First-principles data

When MgV4GaC2 [P-6m2, no. 187] is calculated with PET-OMAD-S (machine-learned potential), the volume is 12.2 Å³/atom.
We ran DFT (PBEsol) on Co2PtTe6 [P-31m, no. 162] and found that its volume is 22.5 Å³/atom.
We ran PET-OMat-S (machine-learned potential) on Co2Pt4Ni3 [C2/m, no. 12] and found that its volume is 13.1 Å³/atom.
When TlCoBiCl6 [P312, no. 149] is calculated with PET-OMat-S (machine-learned potential), the volume is 31.5 Å³/atom.